crystal  system  theory  remark  result
hydroxylated monoclinic HfO2(-111), with 2.3 terminal OH and 2.3 bridging OH per nm²  surface O atom (bonded to H and Hf, and to Hf of the adsorbate; donating an H bond to N; 0.1 Å above the adsorbate-free surface's top heavy atom) beside intact adsorbed Hf(NEt2)4, coverage 0.57 per nm²  r2SCAN ΔSCF on r2SCAN+rVV10 geometries  its lab check passed, but had no case like this; at best metastable, as a reacted form is lower  O 1s binding energy (referenced to the vacuum level of the adsorbate-free surface, calibrated to one measured line) 535.74 eV; oxygen 1s core-electron binding energy shift (ΔCEBE) from the same level in the substrate 0.54 eV; O 1s CLS in the initial-state approximation, relative to the substrate peak -0.06 eV; final-state (screening) contribution to the O 1s binding energy shift from the substrate line 0.60 eV
low-cristobalite SiO2(101) with surface chlorine at an areal density of 4.9 nm⁻²  O atom (in O3; bonded to 2 O) of reacted O3 (turned into ClO3 (with Cl from the slab, on Si)), adsorbate coverage of 0.61 per nm²  HSE06 ΔSCF on r2SCAN+rVV10 geometries  its lab check passed, but had no case like this; other products may be lower; less sure, as electrons probably drifted into a level that the hole pulls down  O 1s binding energy (referenced to the vacuum level of the adsorbate-free surface, calibrated to one measured line) 541.88 eV; oxygen 1s core-electron binding energy shift (ΔCEBE) from the same level in the substrate 3.46 eV
OH-terminated α-Al2O3(1-102) with terminal and bridging OH densities of 4.1 and 4.1 nm⁻², respectively  surface O atom (bonded to 2 H and Al; donating an H bond to F, donating an H bond to O; 0.1 Å above the adsorbate-free surface's top heavy atom) beside reacted HF (split into F (on Al) and H (on O)), adsorbate coverage of 0.82 per nm²  r2SCAN ΔSCF on r2SCAN+rVV10 geometries  its lab check passed, but had no case like this; other products may be lower  O 1s binding energy (referenced to the vacuum level of the adsorbate-free surface, calibrated to one measured line) 538.46 eV; oxygen 1s core-electron binding energy shift (ΔCEBE) from the same level in the substrate 2.64 eV; O 1s CLS in the initial-state approximation, relative to the substrate peak 1.43 eV; final-state (screening) contribution to the O 1s binding energy shift from the substrate line 1.21 eV